Calculated properties

At the scalar-relativistic LDA level, a neutral Ar atom interacting with a neutral V atom in vacuum (lowest state found, head-on (180° c.m. scattering), c.m. energies) (remark: not checked against measurements) shows a distance of closest approach at 1 eV of 1.942 angstrom, a distance of closest approach at 3 eV of 1.755 angstrom, a distance of closest approach at 10 eV of 1.502 angstrom, a distance of closest approach at 30 eV of 1.232 angstrom, a distance of closest approach at 100 eV of 0.930 angstrom and a distance of closest approach at 300 eV of 0.707 angstrom.

According to scalar-relativistic Hartree-Fock, a neutral H atom interacting with a neutral Rh atom in vacuum (lowest state found, head-on (180° c.m. scattering), c.m. energies) (remark: not checked against measurements) has a distance of closest approach at 1000 eV of 0.1906 angstrom and a distance of closest approach at 3000 eV of 0.1021 angstrom.

At the scalar-relativistic PBE0 level, a neutral Be atom interacting with a neutral Cs atom in vacuum (lowest state found, head-on (180° c.m. scattering), c.m. energies) (remark: not checked against measurements) shows a distance of closest approach at 1000 eV of 0.3837 angstrom and a distance of closest approach at 3000 eV of 0.2378 angstrom.

According to scalar-relativistic PBE0, a neutral Al atom interacting with a neutral Ga atom in vacuum (lowest state found, head-on (180° c.m. scattering), c.m. energies) (remark: not checked against measurements) has a distance of closest approach at 1 eV of 1.845 angstrom, a distance of closest approach at 3 eV of 1.710 angstrom, a distance of closest approach at 10 eV of 1.468 angstrom, a distance of closest approach at 30 eV of 1.186 angstrom, a distance of closest approach at 100 eV of 0.898 angstrom and a distance of closest approach at 300 eV of 0.684 angstrom.

According to scalar-relativistic CCSD(T), a neutral Al atom interacting with a neutral Kr atom in vacuum (lowest state found, head-on (180° c.m. scattering), c.m. energies) (remark: not checked against measurements) has a distance of closest approach at 1000 eV of 0.4966 angstrom and a distance of closest approach at 3000 eV of 0.3238 angstrom.

At the scalar-relativistic CCSD(T) level, a neutral Ar atom interacting with a neutral Ga atom in vacuum (lowest state found, head-on (180° c.m. scattering), c.m. energies) (remark: not checked against measurements) shows a distance of closest approach at 1 eV of 2.274 angstrom, a distance of closest approach at 3 eV of 1.932 angstrom, a distance of closest approach at 10 eV of 1.580 angstrom, a distance of closest approach at 30 eV of 1.288 angstrom, a distance of closest approach at 100 eV of 0.977 angstrom and a distance of closest approach at 300 eV of 0.722 angstrom.

At the scalar-relativistic MP2 level, a neutral P atom interacting with a neutral Ca atom in vacuum (lowest state found, head-on (180° c.m. scattering), c.m. energies) (remark: not checked against measurements) shows a distance of closest approach at 1000 eV of 0.441 angstrom and a distance of closest approach at 3000 eV of 0.2825 angstrom.

According to scalar-relativistic MP2, an isolated pair of neutral Ar and Sr atoms (lowest electronic state found, head-on collision, by centre-of-mass energy) (remark: not checked against measurements) has a distance of closest approach at 1 eV of 2.496 angstrom, a distance of closest approach at 3 eV of 2.144 angstrom, a distance of closest approach at 10 eV of 1.788 angstrom, a distance of closest approach at 30 eV of 1.454 angstrom, a distance of closest approach at 300 eV of 0.809 angstrom and a distance of closest approach at 1000 eV of 0.544 angstrom.

At the scalar-relativistic r2SCAN level, a neutral Tc atom interacting with a neutral In atom in vacuum (lowest state found, head-on (180° c.m. scattering), c.m. energies) (remark: not checked against measurements; r2SCAN's free Tc atom has a configuration that isn't the lowest in CCSD(T)) shows a distance of closest approach at 1 eV of 2.025 angstrom, a distance of closest approach at 3 eV of 1.921 angstrom, a distance of closest approach at 10 eV of 1.731 angstrom, a distance of closest approach at 30 eV of 1.493 angstrom and a distance of closest approach at 100 eV of 1.199 angstrom.

According to scalar-relativistic CCSD(T), a neutral Li atom interacting with a neutral Fe atom in vacuum (lowest state found, head-on (180° c.m. scattering), c.m. energies) (remark: not checked against measurements) has a distance of closest approach at 1000 eV of 0.2592 angstrom and a distance of closest approach at 3000 eV of 0.1491 angstrom.

According to scalar-relativistic LDA, a neutral Si atom interacting with a neutral Xe atom in vacuum (lowest state found, head-on (180° c.m. scattering), c.m. energies) (remark: not checked against measurements) has a distance of closest approach at 1000 eV of 0.563 angstrom and a distance of closest approach at 3000 eV of 0.3774 angstrom.

According to scalar-relativistic Hartree-Fock, a neutral Zr atom interacting with a neutral I atom in vacuum (lowest state found, head-on (180° c.m. scattering), c.m. energies) (remark: not checked against measurements) has a distance of closest approach at 1 eV of 2.166 angstrom, a distance of closest approach at 3 eV of 2.069 angstrom, a distance of closest approach at 10 eV of 1.866 angstrom, a distance of closest approach at 30 eV of 1.602 angstrom, a distance of closest approach at 100 eV of 1.269 angstrom and a distance of closest approach at 300 eV of 0.972 angstrom.

According to scalar-relativistic Hartree-Fock, an isolated pair of neutral Zn and Cd atoms (lowest electronic state found, head-on collision, by centre-of-mass energy) (remark: not checked against measurements) has a distance of closest approach at 1 eV of 2.480 angstrom, a distance of closest approach at 3 eV of 2.069 angstrom, a distance of closest approach at 10 eV of 1.690 angstrom, a distance of closest approach at 30 eV of 1.396 angstrom, a distance of closest approach at 100 eV of 1.118 angstrom and a distance of closest approach at 300 eV of 0.867 angstrom.

According to scalar-relativistic CCSD(T), a neutral Cl atom interacting with a neutral Ta atom in vacuum (lowest state found, head-on (180° c.m. scattering), c.m. energies) (remark: not checked against measurements; lacks spin-orbit coupling, which matters here; less sure, as one determinant describes the pair poorly) has a distance of closest approach at 1 eV of 1.718 angstrom and a distance of closest approach at 3 eV of 1.660 angstrom.

According to scalar-relativistic PBE0, an isolated neutral Sr–Sr atom pair (lowest state found, head-on (180° c.m. scattering), c.m. energies) (remark: not checked against measurements) has a distance of closest approach at 1 eV of 3.137 angstrom, a distance of closest approach at 3 eV of 2.446 angstrom, a distance of closest approach at 10 eV of 1.922 angstrom, a distance of closest approach at 30 eV of 1.558 angstrom, a distance of closest approach at 100 eV of 1.200 angstrom and a distance of closest approach at 300 eV of 0.905 angstrom.

According to scalar-relativistic PBE0, a neutral Co atom interacting with a neutral Kr atom in vacuum (lowest state found, head-on (180° c.m. scattering), c.m. energies) (remark: not checked against measurements) has a distance of closest approach at 1000 eV of 0.577 angstrom and a distance of closest approach at 3000 eV of 0.3999 angstrom.